Compound & Case & Theory & Remark & Energy as two hydroxyls less that as the whole molecule [eV] \\
\hline
one added water molecule (whole or as two hydroxyls) in amorphous InGaZnO4 & at a site beside a void where it rests at charge 0 as two hydroxyls, with O bonded to Zn at 2.01 Å, Zn at 2.06 Å, In at 2.20 Å, and O bonded to Ga at 2.02 Å, In at 2.12 Å & HSE06 (relaxed in HSE06) & a learned potential made the glass; not checked against measurements, and a related check on crystals missed; one site in one model & -0.19 \\